First-principles data

Compound & Space group & System & Functional & Result & experimental value \\
\hline
RbScMo2O8 & P-3m1 & - & r²SCAN & density 3.38 g cm⁻³; energy above the lowest-energy combination of other phases -18 meV per atom; energy of cohesion 5.81 eV/atom & - \\
BaMg4Ge2 & P42/mnm & - & GGA-PBE & shear modulus 27 GPa; E 66 GPa & - \\
Tl4Cu3F12 & P-1 & - & GGA-PBE & density 6.32 g cm⁻³; energy above the lowest-energy combination of other phases 9 meV per atom; energy of cohesion 3.36 eV/atom & - \\
MnVF6 & R-3 & - & r²SCAN & density 3.54 g cm⁻³; energy above the lowest-energy combination of other phases -19 meV per atom; energy of cohesion 4.73 eV/atom & - \\
CaIr4Zn2Ge2 & I4mm & - & r²SCAN & mean atomic volume 15.9 A^3/atom & - \\
Y2Co12Ni5 & C2/m & - & r²SCAN & density 8.24 g cm⁻³; energy above the lowest-energy combination of other phases 24 meV per atom; energy of cohesion 4.75 eV/atom; DOS(EF) 0.69 per eV per atom & - \\
K2MnAuBr6 & P21/c & - & r2SCAN+U & formation energy -1.21 eV/atom & - \\
K2Sc2GeSe5 & R3m & start: r²SCAN & GW (G0W0 from r2SCAN) & calculated VBM–CBM gap 2.27 eV & - \\
Ag2InGaTe4 & I-4 & - & r²SCAN & mean atomic volume 32.4 A^3/atom & - \\
ZrTaTe & P4/nmm & spin polarization neglected & r2SCAN+rVV10 & calculated VBM–CBM gap 0.00 eV & - \\
MoFeP & Pnma & - & r²SCAN & maximum on-site magnetic moment 0.44 μB; magnetization 0.00 T; absolute DOS spin polarization at EF 0.0 %; FM stabilisation energy against the most favourable competing order -4.4 meV per magnetic atom & - \\
Ni2Si & P-62m & - & GGA-PBE & density 7.25 g cm⁻³; energy above the lowest-energy combination of other phases -43 meV per atom; energy of cohesion 5.24 eV/atom; DOS(EF) 0.33 per eV per atom & Ni2Si (Pnma): density = 7.21 g/cm³ (290 K) \\